{"compound": "O/CoAl(110) adlayer system with atomic O on the mixed Al/Co termination", "system": "cell cross-section 0.91 nm^2", "method": "RPBE//rev-vdW-DF2", "remark": "not checked against measurements; the surface itself rearranges; at best metastable in rev-vdW-DF2; the program warned about an electronic state; may be far too high, as forms that rebuild the surface were set aside", "mean formation energy per adsorbate at 15.4 per nm², against O2(g) [eV]": -2.65}
{"compound": "H adlayer on the Si-terminated Mo3Si(110) surface", "system": "cell cross-section 1.35 nm^2", "method": "optB88-vdW//rev-vdW-DF2", "remark": "not checked against measurements; the surface itself rearranges; at best metastable in rev-vdW-DF2", "mean formation energy per adsorbate at 23.6 per nm², against H2(g) [eV]": -0.04}
{"compound": "H/CoSi2(110) adlayer system with atomic H on the mixed Co/Si termination", "system": "cell cross-section 1.21 nm^2", "method": "rev-vdW-DF2", "remark": "not checked against measurements; the surface itself rearranges; at best metastable in rev-vdW-DF2", "mean formation energy per adsorbate at 23.9 per nm², against H2(g) [eV]": 0.00}
{"compound": "(110) facet of CsCl-type RuSi, Ru/Si-terminated, with adsorbed SiCl", "system": "cell cross-section 0.97 nm^2", "method": "optB88-vdW//rev-vdW-DF2", "remark": "not checked against measurements; at best metastable in rev-vdW-DF2", "Ē_f per adsorbate (θ = 8.2 nm⁻², zero of energy: SiH4(g), HCl(g), H2(g)) [eV]": -1.26}
{"compound": "layer of adsorbed N atoms on Mo/Si-terminated tetragonal MoSi2(110)", "system": "cell cross-section 1.25 nm^2", "method": "optB88-vdW//rev-vdW-DF2", "remark": "not checked against measurements; the surface itself rearranges; lies above a mixture of thinner and denser layers in rev-vdW-DF2; may be far too high, as forms that rebuild the surface were set aside", "mean formation energy per adsorbate at 12.8 per nm², against N2(g) [eV]": -0.47}
{"compound": "CHC-covered Ru(0001)", "system": "cell cross-section 1.02 nm^2", "method": "RPBE//rev-vdW-DF2", "E_form per adsorbate (mean, 7.9 nm⁻², reference states CH4(g), H2(g)) [eV]": 3.41}
{"compound": "F/IrAl(110) adlayer system with atomic F on the mixed Al/Ir termination", "system": "cell cross-section 1.02 nm^2", "method": "RPBE//rev-vdW-DF2", "remark": "not checked against measurements", "mean formation energy per adsorbate at 1.0 per nm², against F2(g) [eV]": -3.13}
{"compound": "CH-covered Ir(211)", "system": "cell cross-section 1.09 nm^2", "method": "RPBE//rev-vdW-DF2", "E_form per adsorbate (mean, 12.8 nm⁻², reference states CH4(g), H2(g)) [eV]": 1.45, "E_form per adsorbate (mean, 14.6 nm⁻², reference states CH4(g), H2(g)) [eV]": 1.69, "E_form per adsorbate (mean, 16.4 nm⁻², reference states CH4(g), H2(g)) [eV]": 1.85}
{"compound": "CHC(ads) layer on Mo2N(001) (β phase, Mo/N-term.)", "system": "cell cross-section 1.08 nm^2", "method": "rev-vdW-DF2", "remark": "not checked against measurements; the surface itself rearranges; a forced packing, past saturation", "E_form per adsorbate (mean, 13.0 nm⁻², reference states CH4(g), H2(g)) [eV]": 3.78}
{"compound": "atomic chlorine on the Si-terminated (011) face of IrSi (axes b < a < c)", "system": "cell cross-section 1.57 nm^2", "method": "RPBE//rev-vdW-DF2", "remark": "not checked against measurements", "mean formation energy per adsorbate at 0.6 per nm², against Cl2(g) [eV]": -2.00, "mean formation energy per adsorbate at 2.5 per nm², against Cl2(g) [eV]": -2.00, "mean formation energy per adsorbate at 5.1 per nm², against Cl2(g) [eV]": -1.92, "mean formation energy per adsorbate at 6.4 per nm², against Cl2(g) [eV]": -1.69, "mean formation energy per adsorbate at 7.6 per nm², against Cl2(g) [eV]": -1.54, "mean formation energy per adsorbate at 8.9 per nm², against Cl2(g) [eV]": -1.38}
{"compound": "an adlayer of N(CH3)2 on Al/Ni-terminated NiAl(110)", "system": "0.94 nm² cell", "method": "optB88-vdW//rev-vdW-DF2", "remark": "not checked against measurements; a forced packing, past saturation; may be far too high, as forms that rebuild the surface were set aside", "Ē_f per adsorbate (θ = 8.5 nm⁻², zero of energy: CH4(g), NH3(g), H2(g)) [eV]": 3.43}
{"compound": "an adlayer of C2H5 on Mo(110)", "system": "1.12 nm² cell", "method": "optB88-vdW//rev-vdW-DF2", "E_form per adsorbate (mean, 0.9 nm⁻², reference states CH4(g), H2(g)) [eV]": 0.49, "E_form per adsorbate (mean, 1.8 nm⁻², reference states CH4(g), H2(g)) [eV]": 0.50, "E_form per adsorbate (mean, 2.7 nm⁻², reference states CH4(g), H2(g)) [eV]": 0.52, "E_form per adsorbate (mean, 3.6 nm⁻², reference states CH4(g), H2(g)) [eV]": 0.53, "E_form per adsorbate (mean, 4.5 nm⁻², reference states CH4(g), H2(g)) [eV]": 0.62, "E_form per adsorbate (mean, 5.3 nm⁻², reference states CH4(g), H2(g)) [eV]": 0.65}